Calculated properties

According to r²SCAN, substitutional N on the Si site at the Si-core 90° Shockley partial in the basal plane of silicon carbide (SiC) [P6_3mc, No. 186] (4H polytype, Burgers vector 1/3⟨1-100⟩, line along ⟨11-20⟩, glide plane (0001), core structure: glide set, with the double-period reconstruction, one defect per 12.3 Å of line) (remark: this method missed its lab check in Si) has a binding energy to the dislocation (positive if they attract, Fermi level 0.48 eV above the valence band) of 2.90 eV and a binding energy to the dislocation (positive if they attract, Fermi level 2.4 eV above the valence band) of 3.66 eV.
According to r²SCAN, Cu dopant on the Ga sublattice at the As-core Lomer dislocation (pure edge) in gallium arsenide (GaAs) [F-43m, No. 216] (Burgers vector 1/2⟨110⟩, line along ⟨110⟩, glide plane (001), core structure: 5/7 ring, one defect per 16.0 Å of line) (remark: this method missed its lab check in Si; the clean dislocation would itself be charged; includes the potential of a charged line, which depends on the cell; the crystal between the cell's cores is strongly sheared) has a binding energy to the dislocation (positive if they attract, charge -2) of 1.25 eV.
At the r²SCAN level, Ag_i at the undissociated 60° dislocation core in silicon (Si) [Fd-3m, No. 227] (Burgers vector 1/2⟨110⟩, line along ⟨110⟩, glide plane (111), core structure: glide set, with a 5/7 ring and its core atoms paired along the line, one defect per 15.4 Å of line) (remark: this method missed its lab check) shows a binding energy to the dislocation (positive if they attract, Fermi level 0.21 eV above the valence band) of 1.43 eV and a binding energy to the dislocation (positive if they attract, Fermi level 0.34 eV above the valence band) of 1.43 eV.
At the GGA-PBEsol level, substitutional Os on the Ta site at the 1/2⟨111⟩ edge dislocation in tantalum (Ta) [Im-3m, No. 229] (b = 1/2⟨111⟩, ξ ∥ ⟨112⟩, (110) glide plane, defect repeated periodically every 8.0 Å along the line) (remark: the same calculation in r2SCAN missed its lab check) shows a binding energy to the dislocation (positive if they attract) of 0.08 eV.
At the HSE06 on r2SCAN geometries level, silicon on the gallium sublattice at the Ga core of an undissociated 60° perfect dislocation in gallium phosphide (GaP) [F-43m, No. 216] (Burgers vector 1/2⟨110⟩, line along ⟨110⟩, glide plane (111), core structure: glide set, with a 5/7 ring and a single period, one defect per 15.4 Å of line) (remark: the same calculation in r2SCAN missed its lab check in Si; includes the potential of a charged line, which depends on the cell) shows a binding energy to the dislocation (positive if they attract, Fermi level at mid-gap, charge -1 at the core and +1 in the bulk) of 0.67 eV and a binding energy to the dislocation (positive if they attract, charge +1) of 0.41 eV.
According to r²SCAN, H on N's site at the threading edge (a-type) dislocation in GaN [P63mc] (Burgers vector 1/3⟨11-20⟩, line along [0001], glide plane (1-100), core structure: 8 ring, one defect per 10.4 Å of line) (remark: this method missed its lab check in Si; the clean core has a lower form, which was corrected for; the core shifts or is rebuilt, so it depends on the defects' spacing) has a binding energy to the dislocation (positive if they attract, Fermi level at mid-gap, charge 0 at the core and +2 in the bulk) of 3.47 eV, a binding energy to the dislocation (positive if they attract, charge +2) of 2.78 eV, a binding energy to the dislocation (positive if they attract, charge +1) of 3.89 eV and a binding energy to the dislocation (positive if they attract, charge 0) of 4.46 eV.
At the HSE06 on r2SCAN geometries level, cadmium on the indium sublattice at the In-core 30° Shockley partial dislocation in indium phosphide (InP) [F-43m, No. 216] (Burgers vector 1/6⟨112⟩, line along ⟨110⟩, glide plane (111), core structure: glide set, with its core atoms paired along the line, one defect per 16.7 Å of line) (remark: the same calculation in r2SCAN missed its lab check in Si; includes the potential of a charged line, which depends on the cell) shows a binding energy to the dislocation (positive if they attract, Fermi level 0.83 eV above the valence band) of 0.90 eV and a binding energy to the dislocation (positive if they attract, Fermi level 1.33 eV above the valence band) of 0.03 eV.